## alpha-Al$_{2}$O$_{3}$, La–Cu complex (La$_{Al}$–Cu$_{i}$), charge 0, spin 1/2, about C1 symmetry, nucleus: O with 3 Al at 1.78 to 1.92 Å and 1 Cu at 1.95 Å, 1.95 Å from the atom with the most spin
PBEsol on HSE06 geometries results
remark: this charge is never the stable one
¹⁷O isotropic hyperfine coupling constant: -160 MHz
¹⁷O dipolar hyperfine coupling T (A∥ = a$_{iso}$ + 2T): -20.9 MHz
nuclear quadrupole coupling constant of ¹⁷O: 1.85 MHz
∫(ρ↑ − ρ↓) dV over the atom's Voronoi cell: 0.138 electrons

## O vacancy with 2 added F atoms near the monoclinic HfO$_{2}$(001)/amorphous SiO$_{2}$ interface, 0.7 Å into the monoclinic HfO2 from interface 1
r2SCAN meta-GGA results
remark: one site in one model; a metastable level in HSE06; includes a wider rearrangement of the stack; involves a charge at which the stack's own anions bond to each other; the same calculation in HSE06 missed its lab check
CTL (+2/+1) relative to the m-HfO$_{2}$ VBM: 0.36 eV

## wurtzite GaN, substitutional Ag impurity at the Ga site, charge 0, spin 1, about Cs symmetry, nucleus: Ga with 4 N at 1.93 to 1.95 Å, 1.93 Å from the atom with the most spin, mean of 2 alike
PBEsol on HSE06 geometries results
e²qQ/h for ⁶⁹Ga: 5.83 MHz
∫(ρ↑ − ρ↓) dV over the atom's Voronoi cell: 0.001 electrons

## Al1 As8 Ga7 [F$\bar{4}$3m, No. 216], substitutional Rh impurity at the Ga site, an ordered alloy, on the 4a site with 4 As neighbours at a mean 2.46 Å
r2SCAN with HSE06 band edges results
remark: a charge may not be stable
most positive stable charge state: 2 e
lower limit of the stable charge states: -2 e

## a-GaZnO (Ga:Zn = 1:2), O atom (neighbours Ga at 1.84 Å (which has 4 O), Zn at 1.89 Å (4 O), Ga at 1.90 Å (4 O); 2.04 Å from the defect) at an O vacancy (charge +2; the missing O was bonded to 1 Ga and 2 Zn; nearest metals Zn at 1.9 Å, Ga at 2.2 Å, Zn at 2.6 Å, Ga at 3.2 Å and Ga at 3.9 Å)
r2SCAN meta-GGA results
remark: such values missed their lab check; a learned potential made the glass; includes a lasting rearrangement of the glass
C_Q(¹⁷O): 5.84 MHz
asymmetry parameter η of the electric field gradient tensor: 0.77

## bare In0.5Ga0.5As(110), etch step *Ga + *AsH2 + HBr(g) → *Ga-Br + AsH3(g) (HBr turning AsH2 into AsH3, with its Br going to Ga; once the site has reacted with 2 HBr), 1.46 nm² cell
rev-vdW-DF2//r2SCAN+rVV10 results
remark: not checked against measurements; a lower path may exist; the alloy is an ordered stand-in
activation barrier with respect to the path's initial configuration: 0.61 eV
TS energy relative to isolated reactants: -0.13 eV
reverse barrier height measured from the adsorbed product state: 0.06 eV

## Si$_{2}$Cl$_{6}$(ads) → SiCl$_{2}$SiCl$_{3}$(ads) + Cl(ads) on MoSi$_{2}$(112) (tetragonal, Si termination, I precoverage 4.8 nm⁻²), 1.24 nm² cell
rev-vdW-DF2 results
remark: the barrier may be too high, as the path starts above the reactants' lowest state; the surface itself rearranges; the layer rearranges into a higher form than its reference, and a lower one may exist
TS Si···Cl distance (bond cleavage): 2.14 Å
magnitude of the TS imaginary frequency with the slab atoms held fixed: 88 cm-1
total net Bader charge of the adsorbed species in the TS geometry: -0.36 e
ZPVE correction to the forward barrier height: -0.02 eV

## the aqueous equilibrium [Sr(C4H4O6)(H2O)6] ⇌ [Sr(C4H4O6)(OH)(H2O)5]⁻ + H⁺, ligand, in any protonation state: L-tartrate
r2SCAN-D4/SMD//B3LYP-D4 with no outer waters and a literature proton hydration energy results
remark: the same calculation in ωB97M-V/SMD missed its lab check; the method's mean absolute error on like measurements is 4.0 log units
−log K$_{a}$ at 25 °C: 17.9

## the gas-phase protolysis Hf(N(CH3)2)3Cp + N2H4 → Hf(N(CH3)2)2(NH2NH)Cp + HN(CH3)2
transition-state theory with Eckart tunneling on PW6B95-D3(BJ)//ωB97X-D3(BJ) results
remark: the same calculation in ωB97M-V missed its lab check on rates
log10(k$_{∞}$/cm³ molecule⁻¹ s⁻¹) at 100 °C: -19.0
log10(k$_{∞}$/cm³ molecule⁻¹ s⁻¹) at 200 °C: -18.4
log10(k$_{∞}$/cm³ molecule⁻¹ s⁻¹) at 300 °C: -18.0
log10(k$_{∞}$/cm³ molecule⁻¹ s⁻¹) at 400 °C: -17.6

## aqueous equilibrium [HfF3(OH)(H2O)2] + HF + H2O ⇌ [HfF4(H2O)4]
ωB97M-V/SMD//B3LYP-D4 with 12 explicit outer waters results
remark: not checked against measurements, and ωB97M-V/SMD's mean absolute error on binding constants is 2.5 log units
decadic logarithm of K$_{eq}$ at 25 °C: 5.9
standard reaction free energy ΔG° at 25 °C: -33.5 kJ mol⁻¹

## CF$_{2}$ on fluorinated MgO(111) exposing 13.1 bridging F per 100 Å², coverage 1.09 per nm², intact
r2SCAN+rVV10 results
remark: not checked against measurements
adsorbate binding energy E$_{b}$ (more negative = stronger binding): -0.16 eV

## a-SiO$_{2}$ (1 OH : 6 Si) with a single Y interstitial, charge +1, mean over cells
r2SCAN meta-GGA results
remark: not checked against measurements; the glass is a bond-switching model; a lower path may be missing; a saddle is unconfirmed
barrier to diffuse 10 Å from its lowest-energy site: 4.04 eV

## Ge(100) 2×1 with both atoms of every dimer bearing one H, after 1.6 HF per nm² have adsorbed, 1.28 nm² cell
r2SCAN+rVV10 results
remark: a rebuilt layer, which a real surface needn't reach
mean Bader charge of added H bonded to 1 Ge: -0.32 e
average H–Ge bond length of added H bonded to 1 Ge: 1.537 Å

## α-cristobalite SiO2(101) with 4.9 single silanols per nm², band of the Si-O stretch of OH bonded to Si (mixed with the bend of OH bonded to Si; motion of the slab's own bonds; the higher in wavenumber of 2 such; one mode per cell) at the reacting site before the step O-SiMe3* + SiH2(NEt2)2 → O-SiH2(NEt2)* + SiMe3(NEt2) (earlier: SiMe3(NMe2) binds at O-H and loses NMe2 as HNMe2), 1.6 nm² cell
r2SCAN+rVV10 results
average interatomic distance in the bonds that stretch: 1.630 Å
Cartesian harmonic force constant k coupling the two atoms along their bond: 26.3 eV/Å²
relative weight of the specified vibration in the band: 51 %

## SiH$_{2}$Cl$_{2}$(ad) → SiHCl$_{2}$(ad) + H(ad) on Ni/Si-terminated NiSi(111) precovered with 6.9 × 10¹⁴ Cl atoms/cm², 1.16 nm² cell
RPBE//rev-vdW-DF2 results
remark: the reactant is unbound in this method, so this means little
activation energy from the adsorbed reactant: 1.42 eV

## amorphous Al2O3 on amorphous InGa3Zn2O8, added N atom (bonded to 5 Al at 1.84 to 2.23 Å; 5.4 Å into the amorphous Al2O3 from the interface) at an O vacancy with added N (charge -1; 5.4 Å into the amorphous Al2O3 from the interface) in a stack
HSE06 ΔSCF results
remark: atoms' shifts narrowly missed their lab check; one small model of the interface; includes a wider rearrangement of the stack
core-level N 1s binding energy (on a scale that puts the mean O 1s line of the amorphous Al2O3 at 531 eV, calibrated to one measured line of each element): 396.30 eV

## bare Si0.5Ge0.5(100), with buckled dimers (p(2×2)), N atom (bonded to 2 C and Si, and to Si of the surface) of intact adsorbed SiMe3(NMe2), coverage 0.82 per nm²
r2SCAN ΔSCF on r2SCAN+rVV10 geometries results
remark: its lab check passed, but had no case like this; one random arrangement of the alloy
N 1s binding energy (referenced to the vacuum level of the adsorbate-free surface, calibrated to one measured line): 405.31 eV

## tetragonal SrTiO$_{3}$ [I4/mcm, No. 140], Al–H complex (Al$_{Ti}$–H$_{i}$), charge 0, C1 but nearly Cs symmetry, local vibrational mode: the highest of 3, mainly a stretch of O-H
PBEsol at r2SCAN's lattice results
remark: the perfect host has unstable modes in r2SCAN
wave number within the harmonic approximation: 3304 cm-1

## In-Ga-Zn oxide (amorphous, 3:1:1 metal atomic ratio), O atom (bonded to 2 In and 1 Zn at 1.97 to 2.20 Å), defect-free, quenched sample 5
r2SCAN with semicore states results
remark: such values missed their lab check; a learned potential made the glass
C_Q(¹⁷O): -4.10 MHz

## the reaction RhCl(CO)2* → Rh(CO)2* + Cl* on Al/Rh-terminated RhAl(110) precovered with 11.9 H per nm², 1.01 nm² cell
rev-vdW-DF2 results
remark: this method missed its lab check on clean surfaces' barriers; the barrier may be too high, as the path starts above the reactants' lowest state; the saddle has no imaginary mode on a rigid slab; the clean surface's value is doubtful
transition-state destabilisation relative to the clean surface, both energies referenced to the gas (positive = less stable): 0.83 eV

## AlN(0001), with three F for every four top Al atoms, ligand transfer F* + Hacac → acac* + HF, which hands acac to a top Al atom (originally bonded to 3 N and 3 F), 1.33 nm² cell
r2SCAN+rVV10 results
remark: this method missed its lab check on barriers; a bond has opened before the start, over an unknown barrier; other bonds change too; the barrier may be largely the molecule's release from another site; the polar slab has an unscreened field; the product has a lower form
E$_{a}$,overall (largest rise from any state to a later one, incl. desorption): 1.95 eV

## monoclinic HfO$_{2}$, substitutional Os impurity at the Hf site, charge -2, atom: Hf with 7 O at 1.96 to 2.27 Å, 3.9 Å from the defect
r2SCAN ΔSCF results
remark: such values missed their lab check, which had only other elements; the frozen core may make Hf's shifts 10 to 20% too large
Hf 4f core-level shift relative to the perfect crystal: -0.92 eV
initial-state Hf 4f binding-energy shift with respect to the pristine crystal: -0.63 eV
final-state term of the Hf 4f CLS (referenced to the defect-free bulk): -0.29 eV

## cubic Sc2O3 [Ia-3], interstitial Be, in the lowest form on its migration path
HSE06 hybrid DFT results
remark: not checked against measurements
lowest of the three principal elastic dipole components, charge +2, Fermi level pinned to the VBM (positive = lattice dilation): 8.2 eV
middle principal elastic dipole moment at charge +2, Fermi level at VBM (sign convention: positive expands the crystal): 8.6 eV
maximum principal elastic dipole, charge +2, E$_{F}$ − E$_{VBM}$ = 0 (positive for expansion): 12.0 eV

## clean Si(001)-(2×1) surface, band of the Sn-H stretch of SnH3 bonded to Si (the lower in wavenumber of 2 such; one mode per cell) at the reacting site after the step SnH4(g) → SnH3* + H* (at the two atoms of one dimer (bare Si and bare Si)), 2.4 nm² cell
r2SCAN+rVV10 results
remark: not checked against measurements; the product may have lower forms
IR band intensity per simulation cell (electric field along the surface normal): 0.2 km/mol